Task: estimate the DD-RSH-CAM result for a W-on-Sr substitution in orthorhombic SBT (Cmc2_1) (remark: spin-orbit coupling matters here, and is left out; less sure for a partly filled d or f shell).
Answer: (+4/+3) CTL above the VBM 2.73 eV, (+4/+3) CTL below the CBM 1.70 eV, (+3/+2) CTL above the VBM 3.28 eV, (+3/+2) CTL below the CBM 1.15 eV, (+2/+1) CTL above the VBM 3.88 eV and (+2/+1) CTL below the CBM 0.55 eV

Q: What does r2SCAN meta-GGA give for interstitial H paired with Cl substituting for Mo in molybdenum (Im-3m) (supercell, N_sites = 108) (remark: not checked against measurements)?
A: The binding energy of the lowest-energy configuration found (positive = attractive) is 0.663 eV.

Task: estimate the DD-PBE0 on HSE06 geometries result for a pair made of a B-on-Ga substitution and a Ga-on-As antisite in zincblende gallium(III) arsenide (F-43m) (charge -1, spin 1/2, about Cs symmetry, nucleus: As with 4 Ga at 2.46 Å, 8.01 Å from the atom with the most spin, mean of 2 alike) (remark: rough, as it's sensitive to the k-mesh).
Answer: eQV_zz/h at the ⁷⁵As nucleus -8.62 MHz

Q: What does optB86b-vdW give for the ZrSe2/Al2Se3 heterobilayer with polar α-In2Se3-type Al2Se3 (1×1 ZrSe2 on the octahedral side of a 1×1 polar layer, the latter strained to match with its dipole pointing away from the interface) (remark: not checked against measurements)?
A: The VBM energy with the top-side vacuum level set to zero is -5.724 eV and the E_C − E_vac,top is -5.338 eV.

Task: estimate the r2SCAN + transition-state theory result for O at an interstitial site in amorphous Ga-Zn oxide (Ga:Zn = 5:1 at. ratio) (averaged over sites) (remark: a learned potential made the glass; not checked against measurements; it may sooner change its charge at most sites; a lower hop is often missed).
Answer: decimal logarithm of the lowest-barrier hop rate per second for the O–O dimer bond shifting to another pair of O, charge 0, at 100 °C -0.5, decimal logarithm of the lowest-barrier hop rate per second for the O–O dimer bond shifting to another pair of O, charge 0, at 250 °C 3.4 and decimal logarithm of the lowest-barrier hop rate per second for the O–O dimer bond shifting to another pair of O, charge 0, at 400 °C 5.6

Task: estimate the RPBE//r2SCAN+rVV10 result for the etch step SOCl2(g) → Cl (on 1 Hf) + SOCl (on 1 Hf and 1 O), with the surface's O-Hf formed, and Hf-O parted (SOCl2 breaking its S-Cl bond) on bare amorphous HfO2 (1.19 nm² cell) (remark: not checked against measurements; one patch of a glass that a learned potential made).
Answer: energy barrier from the adsorbed state 0.49 eV, energy of the TS referenced to the separated reactants 0.13 eV and activation energy of the reverse reaction 1.20 eV

Q: What does HSE06-D3(BJ)//r2SCAN+rVV10 give for the etch step *Zr + *OH + HI(g) → *Zr-I + H2O(g) (HI turning OH into H2O) on hydroxylated m-ZrO2(001) with 7.5 bridging OH per nm² (1.07 nm² supercell) (remark: not checked against measurements; a barrierless path may exist)?
A: The activation energy E_a with respect to the adsorbed reactant state is 0.10 eV, the ΔE‡ measured from the separated reactants is -0.45 eV, the E_a,rev (from adsorbed products) is 0.77 eV and the overall activation energy (maximum energy rise from any state to any later state, desorption included) is 1.11 eV.

Q: What does PBEsol on HSE06 geometries give for Sc on Al's site next to Y on Al's site in wurtzite AlN (P63mc) (charge -1, spin 1/2, about C1 symmetry, nucleus: Sc with 4 N at 2.04 to 2.11 Å, part of the defect and with the most spin) (remark: transition-metal guests' couplings missed their lab check; the orbital term is left out, and may be large)?
A: The isotropic ⁴⁵Sc hyperfine coupling constant A_iso is 53.5 MHz and the b(⁴⁵Sc) (where A_∥ = a + 2b) is 28.6 MHz.

Task: estimate the r2SCAN meta-GGA result for Cl on Se's site next to N on Se's site in 2H-WSe2 (P63/mmc) (2H polytype, at the measured lattice, charge 0, C3v symmetry, local vibrational mode: the highest of 3, 2-fold degenerate).
Answer: mode kinetic energy fraction on the defect N 0.96

Q: What does optB88-vdW//rev-vdW-DF2 give for the reaction NiCp2(g) + 3 Al(N(CH3)2)3(g) → NiAl3(s) + 9 CH3NCH2(g) + 5 C2H2(g) + 9/2 H2(g) (remark: this method missed its lab check, putting depositions too far uphill)?
A: The reaction energy without zero-point or thermal corrections is 21.11 eV, the Gibbs free energy change at 200 °C for gaseous reactants and products each at 1 bar is 8.38 eV, the Gibbs free energy change at 300 °C for gaseous reactants and products each at 1 bar is 6.14 eV and the Gibbs free energy change at 400 °C for gaseous reactants and products each at 1 bar is 3.88 eV.

Q: What does binary-encounter-Bethe (BEB) theory on G0W0 levels//ωB97X-D3(BJ) give for gaseous SnClBr (name: bromochlorotin) (remark: not checked against measurements)?
A: The 10 eV total electron ionisation (EI) cross-section is 0.0118 Å², the 12 eV total electron ionisation (EI) cross-section is 0.773 Å², the 15 eV total electron ionisation (EI) cross-section is 3.05 Å², the 20 eV total electron ionisation (EI) cross-section is 6.29 Å², the 30 eV total electron ionisation (EI) cross-section is 10.0 Å² and the 50 eV total electron ionisation (EI) cross-section is 12.2 Å².

Q: What does optB86b-vdW on r2SCAN geometries give for Fe in an interstitial position in tantalum metal (Im-3m) (remark: not checked against measurements)?
A: The Fe defect formation energy (reference: elemental bulk Fe) is 2.74 eV.

Task: estimate the r2SCAN + T-matrix and Boltzmann transport result for Mn in an interstitial position in 3C-silicon carbide (F-43m) (defect charge +1, carrier-phonon scattering not included) (remark: this method missed its lab check on dopants that give free carriers; the defect's scattering is probably a little low; may not be converged in the phonon mesh).
Answer: n_defect for a 10% reduction in κ_L at room temperature 7.1e+18 cm^-3 and n_defect for a 50% reduction in κ_L at room temperature 1.1e+20 cm^-3

Q: What does r2SCAN on PBEsol geometries give for randomly distributed substitutional Mg on Cu sites in copper (Fm-3m) (5.8 defects per 100 lattice sites)?
A: The N(E_F) is 0.28 states/(eV atom).

Task: estimate the HSE06 hybrid DFT result for a Ga atom (bonded to 3 N at 1.93 to 2.00 Å and 1 O at 2.10 Å; 0.0 Å from the defect's centre; 0.7 Å into the Al0.25Ga0.75N from the interface at the metal face (0001) of Al0.25Ga0.75N) at a Ga dangling bond (backed by three N) (charge +1; 0.7 Å into the Al0.25Ga0.75N from the interface at the metal face (0001) of Al0.25Ga0.75N) in a stack of SiO2/Al0.25Ga0.75N system (polar Al0.25Ga0.75N orientations) (remark: one small model of the interface).
Answer: ground-state IAO charge of Ga 0.98 e

Task: estimate the ωB97M-V//ωB97X-D3(BJ) result for the gas-phase abstraction Si(CH3)3(N(CH3)2) + O → Si(CH2)(CH3)2(N(CH3)2) + OH.
Answer: reaction enthalpy ΔH_r (298 K) -6.1 kJ/mol, Gibbs free energy of reaction at 100 °C and 1 bar -17.2 kJ/mol, Gibbs free energy of reaction at 200 °C and 1 bar -20.3 kJ/mol, Gibbs free energy of reaction at 300 °C and 1 bar -23.3 kJ/mol and Gibbs free energy of reaction at 400 °C and 1 bar -26.4 kJ/mol

Q: What does r2SCAN+rVV10 give for the band of the umbrella of CH3 bonded to Si (2 modes per cell) at the reacting site after the step O-H* + SiMe3(OEt) → O-SiMe2(OEt)* + CH4 on OH-terminated amorphous SiO2 (4.1 OH nm⁻²) (1.5 nm² supercell) (remark: not checked against measurements; one small patch, and a learned potential made the glass; the product may have lower forms)?
A: The IR band intensity per simulation cell (electric field along the surface normal) is 28 km/mol.

Task: estimate the DFT (PBEsol) result for Al migration by the interstitial mechanism in CaF2 (Fm-3m) (path: the lowest for long-range travel, charge +1) (remark: a rival form or path lies close; not checked against measurements).
Answer: lowest eigenvalue of the saddle-point elastic dipole tensor relative to the orientation-averaged ground state (positive for lattice expansion) -2.9 eV, middle principal value of the elastic dipole difference between the transition state and the orientational average of the ground state, positive for expansion -2.1 eV and max. principal value of the migration dipole tensor, transition state minus orientational average of the ground state (> 0 for expansion) 10.5 eV

Q: What does rev-vdW-DF2//r2SCAN+rVV10 give for the reaction Si-H* + Co(iPr-amd)2 → Si-Co(iPr-amd)* + HiPr-amd (ligand exchange on a hydrogen-ended surface; iPr-amd = N,N'-diisopropylacetamidinato) on H-saturated Si(100)-(2×1) dimer surface, one H per dimer atom (surface cell area 1.18 nm²) (remark: not checked against measurements; crowded by its periodic images)?
A: The energy barrier measured from the adsorbed state is 0.65 eV and the E_a,rev (from adsorbed products) is 0.85 eV.

Q: What does optB88-vdW on rev-vdW-DF2 geometries give for an ordered monolayer of the thiol C4H10S (R-SH → RS* + ½ H2, R = butyl) on bare CoSi2(111), ending in a Si-Co-Si trilayer (areal density 5.47 nm⁻², 2-molecule supercell) (remark: not checked against measurements; noisy by about 0.05 eV)?
A: The work function of the unfunctionalized surface is 5.31 eV.

Task: estimate the HSE06 hybrid DFT result for a pair made of a Hf-on-La substitution and an O vacancy defect in hexagonal lanthana (P-3m1) (global-minimum configuration found for each charge state) (remark: an unsure charge correction; not checked against measurements).
Answer: Ω_rel for q = +3 with E_F at the valence-band maximum -2.3 Å3 and relaxation volume (charge state +3, electron reservoir at the CBM) 0.2 Å3

Q: What does HISS give for a vacancy of O in wurtzite BeO (P63mc) (net spin 1 μB at charge -1 and 0 μB at charge -2) (remark: one charge is never the lowest (negative U); such barriers missed their lab check, and real ones can be far lower)?
A: The electron capture barrier E_b (classical, CCD, initial charge state q = -1) is 0.08 eV and the Marcus barrier for electron capture in charge state -1 is 0.01 eV.

Q: What does PBEsol (partly with r2SCAN force constants) + T-matrix and Boltzmann transport give for Al in an interstitial position in 3C-gallium(III) phosphide (defect charge +1, carrier-phonon scattering not included) (remark: the same calculation in r2SCAN missed its lab check on dopants that give free carriers; the defect's scattering is probably a little low; may not be converged in the phonon mesh)?
A: The n_defect for a 10% reduction in κ_L at room temperature is 1.6e+18 cm^-3 and the n_defect for a 50% reduction in κ_L at room temperature is 3.1e+19 cm^-3.

Task: estimate the r2SCAN ΔSCF on r2SCAN+rVV10 geometries result for a surface Zn atom (bonded to 3 O, and to C of the adsorbate; 1.0 Å below the adsorbate-free surface's top heavy atom) beside reacted AlEt3 (split into C4H10Al (on O) and C2H5 (on Zn)) on hydroxylated (0001) surface of wurtzite ZnO with 5.6 bridging OH groups per nm² (adsorbate coverage of 0.92 per nm²) (remark: its lab check passed, but had no case like this; the slab has an unscreened polarization field; the slab's own field lowers the top's lines by roughly 0.2 eV against the substrate's; its calibration, in a metal, may not carry over; other products may be lower).
Answer: Zn 2p3/2 binding energy (referenced to the vacuum level of the adsorbate-free surface, calibrated to one measured line) 1023.74 eV

Task: estimate the ωB97X-D3(BJ) result for gaseous RhH(acac)(CH3)(cod) (acac: acetylacetonate, cod: 1,5-cyclooctadiene) (remark: a species has a lower, rearranged form).
Answer: permanent dipole moment 2.27 D

Task: estimate the RPBE on rescaled r2SCAN geometries result for He migration by the interstitial mechanism in TaN (P-62m) (remark: not checked against measurements).
Answer: migration barrier for 3D diffusion without ZPE correction 2.46 eV and energy barrier to diffusion in 3D with zero-point vibrational energy from r2SCAN 2.50 eV

Q: What does DFT (PBEsol) give for Pt_2 cluster on the clean RuO2(110) surface (lowest-energy 2D structure, lying flat) (remark: the slab's magnetism may be an artefact)?
A: The minimum Pt-Pt interatomic distance in the cluster is 2.41 Å, the shortest interatomic distance to O in the surface is 1.98 Å, the net Bader charge of the cluster is 0.40 e, the μ_spin(cluster), Hirshfeld is 0.0 μ_B and the cluster adhesion energy referenced to the unrelaxed gas-phase cluster in its supported shape (positive means bound) is 4.94 eV.

Q: What does r2SCAN+rVV10 give for CHF3 on an otherwise clean Al(111) surface (coverage 0.91 × 10¹⁴ cm⁻², molecular state) (remark: this method missed its lab check)?
A: The energy of adsorption, negative when adsorption is favorable is -0.17 eV.

Task: estimate the PBE0-D3(BJ)//ωB97X-D3(BJ) result for the gas-phase activation of CH3OH by Ir(Me-amd)(CO) to give the oxidative addition product IrH(Me-amd)(CH3O)(CO) (Me-amd: N,N'-dimethylacetamidinate) (remark: the same calculation in ωB97M-V missed its lab check on activation energies).
Answer: activation enthalpy ΔH‡ at 298 K for the singlet pathway from isolated reactants -51.3 kJ/mol

Q: What does harmonic transition-state theory on rev-vdW-DF2 give for the reaction Ir(hfac)(CO)2* → Ir(CO)2* + hfac* on Ir(211) precovered with 7.7 CO per nm² (1.82 nm² cell, hfac: hexafluoroacetylacetonate) (remark: this method missed its lab check on clean surfaces' barriers; it may split as it lands; only an estimate, as no saddle converged; may be too fast, as any rise to the separated fragments isn't counted)?
A: The log10 k_fwd (s⁻¹) at 200 °C is 9.0, the log10 k_fwd (s⁻¹) at 300 °C is 9.8 and the log10 k_fwd (s⁻¹) at 400 °C is 10.3.

Task: estimate the transition-state theory with Eckart tunneling on PBE0-D3(BJ)//ωB97X-D3(BJ) result for the exchange reaction SnHCl3(g) + SiH4(g) → SnH2Cl2(g) + SiH3Cl(g) (remark: not checked against measurements).
Answer: log10 of the bimolecular rate constant in cm³/(molecule·s) at 100 °C (high-pressure limit) -31.2, log10 of the bimolecular rate constant in cm³/(molecule·s) at 200 °C (high-pressure limit) -27.3, log10 of the bimolecular rate constant in cm³/(molecule·s) at 300 °C (high-pressure limit) -24.8 and log10 of the bimolecular rate constant in cm³/(molecule·s) at 400 °C (high-pressure limit) -23.0

Q: What does rev-vdW-DF2 give for Hf(NH)Br4(a) → Hf(NH)Br3(a) + Br(a) on HfN(100)-Hf/N (remark: this method missed its lab check)?
A: The activation energy (E_a) relative to the adsorbed reactant state is 0.39 eV.